DFT (r2SCAN) predicts that Fe64Zr17Si19 metallic glass (at.%) (remark: a learned potential made the glass) has a specific heat capacity in the harmonic approximation at 500 K of 0.426 J g⁻¹ K⁻¹ and a specific heat capacity in the harmonic approximation at 600 K of 0.430 J g⁻¹ K⁻¹.

DFT (r2SCAN) gives Ca68Ti20Mg12 metallic glass (at.%) (remark: a learned potential made the glass; the alloy has partly unmixed) a specific heat capacity in the harmonic approximation at 500 K of 0.619 J g⁻¹ K⁻¹ and a specific heat capacity in the harmonic approximation at 600 K of 0.621 J g⁻¹ K⁻¹.

r2SCAN+rVV10 predicts that amorphous Ge22Si14Se52Te12 (remark: a learned potential made the glass) has a specific heat capacity in the harmonic approximation at 500 K of 0.317 J g⁻¹ K⁻¹ and a specific heat capacity in the harmonic approximation at 600 K of 0.320 J g⁻¹ K⁻¹.

r2SCAN+rVV10 gives a-Si0.42Al0.23Zr0.23Sr0.12O0.81N0.64 (remark: a learned potential made the glass) a specific heat capacity in the harmonic approximation at 100 K of 0.197 J g⁻¹ K⁻¹, a specific heat capacity in the harmonic approximation at 150 K of 0.313 J g⁻¹ K⁻¹, a specific heat capacity in the harmonic approximation at 200 K of 0.412 J g⁻¹ K⁻¹, a specific heat capacity in the harmonic approximation at 250 K of 0.493 J g⁻¹ K⁻¹, a specific heat capacity in the harmonic approximation at room temperature of 0.558 J g⁻¹ K⁻¹ and a specific heat capacity in the harmonic approximation at 400 K of 0.651 J g⁻¹ K⁻¹.

r2SCAN+rVV10 predicts that a-Ge36Si17As16Te31 (at.%) (remark: a learned potential made the glass) has a specific heat capacity in the harmonic approximation at 500 K of 0.295 J g⁻¹ K⁻¹ and a specific heat capacity in the harmonic approximation at 600 K of 0.297 J g⁻¹ K⁻¹.

r2SCAN+rVV10 gives a-B58C8H9Si25 (density 1.872 g/cm³) (remark: a learned potential made the glass) a specific heat capacity in the harmonic approximation at 500 K of 1.33 J g⁻¹ K⁻¹ and a specific heat capacity in the harmonic approximation at 600 K of 1.43 J g⁻¹ K⁻¹.

r2SCAN+rVV10 predicts that a-Al0.67La0.33O0.78N0.48 (remark: a learned potential made the glass) has a specific heat capacity in the harmonic approximation at 500 K of 0.588 J g⁻¹ K⁻¹ and a specific heat capacity in the harmonic approximation at 600 K of 0.613 J g⁻¹ K⁻¹.

r2SCAN+rVV10 predicts that a-Ta2O5–Al2O3–Y2O3 (71 mol% Ta2O5, 17 mol% Al2O3, 12 mol% Y2O3) (remark: a learned potential made the glass) has a specific heat capacity in the harmonic approximation at 500 K of 0.391 J g⁻¹ K⁻¹ and a specific heat capacity in the harmonic approximation at 600 K of 0.406 J g⁻¹ K⁻¹.

r2SCAN+rVV10 predicts that amorphous C55H35Si10 at 2.283 g/cm³ (remark: a learned potential made the glass; the glass is under strong stress) has a specific heat capacity in the harmonic approximation at 500 K of 1.41 J g⁻¹ K⁻¹ and a specific heat capacity in the harmonic approximation at 600 K of 1.60 J g⁻¹ K⁻¹.

DFT (r2SCAN) predicts that Co61Ga20Zr19 metallic glass (at.%) (remark: a learned potential made the glass) has a specific heat capacity in the harmonic approximation at 500 K of 0.361 J g⁻¹ K⁻¹ and a specific heat capacity in the harmonic approximation at 600 K of 0.364 J g⁻¹ K⁻¹.

r2SCAN+rVV10 predicts that a-HfO2–SiO2 (69 mol% HfO2, 31 mol% SiO2) (remark: a learned potential made the glass) has a specific heat capacity in the harmonic approximation at 500 K of 0.392 J g⁻¹ K⁻¹ and a specific heat capacity in the harmonic approximation at 600 K of 0.409 J g⁻¹ K⁻¹.

r2SCAN+rVV10 gives amorphous Al60Zr29Lu11 oxide (remark: a learned potential made the glass) a specific heat capacity in the harmonic approximation at 500 K of 0.644 J g⁻¹ K⁻¹ and a specific heat capacity in the harmonic approximation at 600 K of 0.673 J g⁻¹ K⁻¹.

r2SCAN+rVV10 predicts that a-S40Ge30Se30 (remark: a learned potential made the glass) has a specific heat capacity in the harmonic approximation at 500 K of 0.412 J g⁻¹ K⁻¹ and a specific heat capacity in the harmonic approximation at 600 K of 0.417 J g⁻¹ K⁻¹.

r2SCAN+rVV10 predicts that a-Si0.95Ca0.05O0.74N0.8 (remark: a learned potential made the glass) has a specific heat capacity in the harmonic approximation at 100 K of 0.197 J g⁻¹ K⁻¹, a specific heat capacity in the harmonic approximation at 150 K of 0.348 J g⁻¹ K⁻¹, a specific heat capacity in the harmonic approximation at 200 K of 0.484 J g⁻¹ K⁻¹, a specific heat capacity in the harmonic approximation at 250 K of 0.602 J g⁻¹ K⁻¹, a specific heat capacity in the harmonic approximation at room temperature of 0.702 J g⁻¹ K⁻¹ and a specific heat capacity in the harmonic approximation at 400 K of 0.853 J g⁻¹ K⁻¹.

r2SCAN+rVV10 predicts that a-In2O3-Ga2O3-ZnO (molar ratio 34.4:21.9:43.8) (remark: a learned potential made the glass) has a specific heat capacity in the harmonic approximation at 500 K of 0.485 J g⁻¹ K⁻¹ and a specific heat capacity in the harmonic approximation at 600 K of 0.499 J g⁻¹ K⁻¹.

r2SCAN+rVV10 gives a-TiO2–Nb2O5–SiO2 (63.4 mol% TiO2, 24.2 mol% Nb2O5, 12.4 mol% SiO2) (remark: a learned potential made the glass) a specific heat capacity in the harmonic approximation at 500 K of 0.702 J g⁻¹ K⁻¹ and a specific heat capacity in the harmonic approximation at 600 K of 0.730 J g⁻¹ K⁻¹.

r2SCAN+rVV10 predicts that a-Ge18Sb20Se62 (at.%) (remark: a learned potential made the glass) has a specific heat capacity in the harmonic approximation at 100 K of 0.207 J g⁻¹ K⁻¹, a specific heat capacity in the harmonic approximation at 150 K of 0.243 J g⁻¹ K⁻¹, a specific heat capacity in the harmonic approximation at 200 K of 0.261 J g⁻¹ K⁻¹, a specific heat capacity in the harmonic approximation at 250 K of 0.270 J g⁻¹ K⁻¹, a specific heat capacity in the harmonic approximation at room temperature of 0.275 J g⁻¹ K⁻¹ and a specific heat capacity in the harmonic approximation at 400 K of 0.281 J g⁻¹ K⁻¹.

r2SCAN+rVV10 predicts that amorphous Ga83Zr17 oxide (remark: a learned potential made the glass) has a specific heat capacity in the harmonic approximation at 100 K of 0.198 J g⁻¹ K⁻¹, a specific heat capacity in the harmonic approximation at 150 K of 0.300 J g⁻¹ K⁻¹, a specific heat capacity in the harmonic approximation at 200 K of 0.380 J g⁻¹ K⁻¹, a specific heat capacity in the harmonic approximation at 250 K of 0.441 J g⁻¹ K⁻¹, a specific heat capacity in the harmonic approximation at room temperature of 0.486 J g⁻¹ K⁻¹ and a specific heat capacity in the harmonic approximation at 400 K of 0.544 J g⁻¹ K⁻¹.

r2SCAN+rVV10 gives a-Ge12Sb48Te40 (at.%) (remark: a learned potential made the glass) a specific heat capacity in the harmonic approximation at 500 K of 0.209 J g⁻¹ K⁻¹ and a specific heat capacity in the harmonic approximation at 600 K of 0.210 J g⁻¹ K⁻¹.

r2SCAN+rVV10 predicts that a-Al2O3–Y2O3–SiO2 (44.3 mol% Al2O3, 19.7 mol% Y2O3, 36.1 mol% SiO2) (remark: a learned potential made the glass) has a specific heat capacity in the harmonic approximation at 100 K of 0.219 J g⁻¹ K⁻¹, a specific heat capacity in the harmonic approximation at 150 K of 0.356 J g⁻¹ K⁻¹, a specific heat capacity in the harmonic approximation at 200 K of 0.471 J g⁻¹ K⁻¹, a specific heat capacity in the harmonic approximation at 250 K of 0.564 J g⁻¹ K⁻¹, a specific heat capacity in the harmonic approximation at room temperature of 0.637 J g⁻¹ K⁻¹ and a specific heat capacity in the harmonic approximation at 400 K of 0.740 J g⁻¹ K⁻¹.

r2SCAN+rVV10 predicts that amorphous La73Hf27 oxynitride with 6% N (remark: a learned potential made the glass) has a specific heat capacity in the harmonic approximation at 100 K of 0.154 J g⁻¹ K⁻¹, a specific heat capacity in the harmonic approximation at 150 K of 0.216 J g⁻¹ K⁻¹, a specific heat capacity in the harmonic approximation at 200 K of 0.259 J g⁻¹ K⁻¹, a specific heat capacity in the harmonic approximation at 250 K of 0.288 J g⁻¹ K⁻¹, a specific heat capacity in the harmonic approximation at room temperature of 0.308 J g⁻¹ K⁻¹ and a specific heat capacity in the harmonic approximation at 400 K of 0.331 J g⁻¹ K⁻¹.

r2SCAN+rVV10 gives a-TiO2–Nb2O5–Ta2O5 (80.2 mol% TiO2, 16.2 mol% Nb2O5, 3.6 mol% Ta2O5) (remark: a learned potential made the glass) a specific heat capacity in the harmonic approximation at 500 K of 0.676 J g⁻¹ K⁻¹ and a specific heat capacity in the harmonic approximation at 600 K of 0.701 J g⁻¹ K⁻¹.

r2SCAN+rVV10 predicts that a-SnO2–MgO–GeO2 (60 mol% SnO2, 24 mol% MgO, 16 mol% GeO2) (remark: a learned potential made the glass) has a specific heat capacity in the harmonic approximation at 500 K of 0.521 J g⁻¹ K⁻¹ and a specific heat capacity in the harmonic approximation at 600 K of 0.540 J g⁻¹ K⁻¹.

r2SCAN+rVV10 gives amorphous Si90Al10 oxide (remark: a learned potential made the glass) a specific heat capacity in the harmonic approximation at 500 K of 0.973 J g⁻¹ K⁻¹ and a specific heat capacity in the harmonic approximation at 600 K of 1.04 J g⁻¹ K⁻¹.